First-principles data

formula & symmetry & system & theory & remark & result \\
\hline
BaLa8CoSi6O26 & P3 & Al interstitial & r2SCAN+U & with the framework broken & E_bind (single Al interstitial) -0.65 eV \\
Fe5SiB2 & I4/mcm & interstitial Al & r2SCAN & with one B atom pushed out of its site, with the framework broken & E_bind (single Al interstitial) -2.95 eV \\
Ti3ZnN & Cmcm & interstitial Al & r2SCAN & with one Zn atom pushed out of its site, with the framework broken & E_bind (single Al interstitial) -2.21 eV \\
zinc-blende InP & F-43m & interstitial Al & r2SCAN+rVV10 & may include the filling of a band & E_bind (single Al interstitial) -3.32 eV; voltage for inserting one aluminum atom -1.11 V \\
Y4ZnSi3 & Pmm2 & interstitial Al & r2SCAN & with one Zn atom pushed out of its site, with the framework broken & E_bind (single Al interstitial) -1.04 eV \\
Ba4HfO6 & R-3c & Al interstitial & r2SCAN & - & E_bind (single Al interstitial) -2.49 eV; voltage for inserting one aluminum atom -0.83 V; lattice volume expansion due to a single aluminum interstitial 33.1 Å^3; change in the cell's net magnetic moment due to a single aluminum interstitial 1 μ_B \\
Ni5B2 & C2/c & Al interstitial & r2SCAN & with the framework broken & E_bind (single Al interstitial) -1.28 eV \\
HgCdTeSe & R3m & Al interstitial & r2SCAN+rVV10 & - & E_bind (single Al interstitial) -2.05 eV; voltage for inserting one aluminum atom -0.68 V; lattice volume expansion due to a single aluminum interstitial 33.7 Å^3; change in the cell's net magnetic moment due to a single aluminum interstitial 0.00 μ_B \\
Zr7O8N4 & P1 & Al interstitial & r2SCAN & may include the filling of a band & E_bind (single Al interstitial) -2.82 eV; voltage for inserting one aluminum atom -0.94 V \\
Nb4N5 & I4/m & interstitial Al & r2SCAN & sensitive to the k-mesh & E_bind (single Al interstitial) 0.71 eV; voltage for inserting one aluminum atom 0.24 V \\
Y3Zn7Ga4 & C2/m & Al interstitial & r2SCAN & with one Zn atom pushed out of its site, with the framework broken & E_bind (single Al interstitial) -0.57 eV \\
MgB7 & Imma & interstitial Al & r2SCAN & may include the filling of a band & E_bind (single Al interstitial) -4.67 eV; voltage for inserting one aluminum atom -1.56 V \\